According to r2SCAN, cubic Mg4PtZn [F-43m, No. 216] has an atomic volume of 18.8 Å^3/atom.

At the r2SCAN level, rhombohedral ordered Ta0.75Nb0.25Fe2 [R3m, No. 160] shows an atomic volume of 13.5 Å^3/atom.

At the r2SCAN level, PdAu2Ga8 [C2/m] shows an atomic volume of 17.7 Å^3/atom.

At the r2SCAN level, orthorhombic Y2Rh2Ir3B4 [Fmmm, No. 69] shows an atomic volume of 13.7 Å^3/atom.

At the r2SCAN+rVV10 level, monoclinic Na2Sc2USe6 [C2/m, No. 12] shows an atomic volume of 25.6 Å^3/atom.

According to r2SCAN, MgPdCuGa [F-43m] has an atomic volume of 14.4 Å^3/atom.

According to r2SCAN, orthorhombic Mg5TiIr6 [Immm, No. 71] has an atomic volume of 14.7 Å^3/atom.

According to r2SCAN+rVV10, rhombohedral NbMo2Te4Se2 [R3m, No. 160] has an atomic volume of 24.5 Å^3/atom.